[r2SCAN] YPd2Ga (Pnma), (110) surface, film thickness 7.6 Å: mean NN distance = 2.581 Å, slab thickness between the outermost nuclei = 6.091 Å, shortest interatomic contact = 2.445 Å
[r2SCAN] CdSnPSb (P1), lead incorporated on the tin sublattice, 1 out of 10: calculated HOMO-LUMO gap = 0.142 eV
[mBEEF] Cs2NaLi3As2 (Pm), mercury incorporated on the sodium sublattice, 1 out of 4: net μ_spin per cell = 1.002 μB, maximum spin magnetic moment on a single atom = 0.122 μB
[PBEsol] V4SbSe8 (F-43m), (001) surface, film thickness 15.3 Å: work function Φ = 4.7 eV
[HSE12s] CaZnAs (C2/m), (010) surface, film thickness 8.4 Å (remark: doubtful: it includes the strain energy of another functional's geometry): surface energy γ = 0.7 J m-2
[PBEsol] rutile magnesium fluoride (P42/mnm), sulfur incorporated on the fluorine sublattice, -1% biaxial strain in the (001) plane, 1/16 doping: net μ_spin per cell = 1 μB, maximum spin magnetic moment on a single atom = 0.506 μB
[HSE06+D3(BJ)] Y2CI2 (R-3m): calculated bandgap = 1.2 eV
[PBEsol] Rb3K3Cd6AsP5 (P31m): enthalpy of mixing ΔH_mix from the P-3m1 end members RbKCd2P2 and RbKCd2As2 = 1.026 meV/atom
[PBEsol] HfNb2WN4 (P-6m2): average DOS within approximately ±0.2 eV of the Fermi level = 0.366 states/eV per atom, Voigt–Reuss–Hill shear modulus = 181.6 GPa, modulus of elasticity (Hill average) = 461.2 GPa, stiffness matrix element C11 = 606.0 GPa, stiffness matrix element C12 = 206.8 GPa, stiffness matrix element C13 = 191.2 GPa
[r2SCAN] Co2Ni3 (I4/mmm), (110) surface, film thickness 6.9 Å (remark: doubtful: it includes the strain energy of another functional's geometry): surface energy γ = 2.5 J m-2
[rVV10] Sr2SnI6 (R-3m), neutral tin self-interstitial, 36 atoms per supercell, pure elements as reference: ΔEf = 2.6 eV
[HSE03] ordered Mg0.5Zn0.5S (Pmn21): calculated bandgap = 3.6 eV
[SCAN+rVV10] Ta5Ti3C8 (C222), tungsten incorporated on the titanium sublattice (site 2 of 2), 1 out of 6: average DOS within approximately ±0.4 eV of the Fermi level = 0.299 states/eV per atom
[LDA] ZrSnS4 (Cm), 2D slab, 4-layer stack: electron affinity χ = 6.5 eV
[PBEsol] SrRh6As4 (P-6m2), germanium incorporated on the arsenic sublattice (9-fold site), 1 out of 12: energy of substitution = -0.4 eV
[r2SCAN] rhombohedral perovskite LaCuO3, rhenium incorporated on the copper sublattice, 1 out of 8: unit cell dimension a = 5.601 Å, c-axis length = 13.28 Å, mean dopant–neighbour distance over the 6 closest atoms = 1.864 Å, volumetric strain based on volume per atom = 5.047 %
[SevenNet-0 (machine-learned potential)] Ba3In2P4 (C2/m): elastic Debye temperature θD = 182.6 K
[DSH] Mg2Cd3HgS6 (Cm), arsenic incorporated on the sulfur sublattice (next to 3 Cd and 1 Mg), 1 out of 18: net μ_spin per cell = 1 μB, maximum spin magnetic moment on a single atom = 0.386 μB
[HSE06] Cd4HgSeTe4 (Cm), (010) surface, 9.1 Å film: ionization potential (IP) = 5.8 eV
[PBEsol+DMFT] BaMo2F8 (Immm) (remark: not the ground state): long-time d-shell moment in the paramagnet (maximum over sites) = 2.877 μB, max. instantaneous d moment = 2.969 μB
[PBEsol] NbRh (Pmma), (100) surface, film thickness 13.6 Å: work function Φ = 4.3 eV
[HSE06] Tl5BiTe4, (110) thin film, roughly 9 angstroms thick, using the ordered phase's crystallographic axes, outermost thallium atoms replaced by silver: calculated bandgap = 1.4 eV
[PET-OMAD-S+D3(BJ) (machine-learned potential)] Be4CdTe5 (I-4m2), (100) surface, 8.1 Å film: surface energy γ = 0.7 J m-2
[r²SCAN+D3(BJ)-ATM] BaCuGa3 (I4mm), neutral O interstitial, 25-atom cell: average DOS within approximately ±0.4 eV of the Fermi level = 0.395 states/eV per atom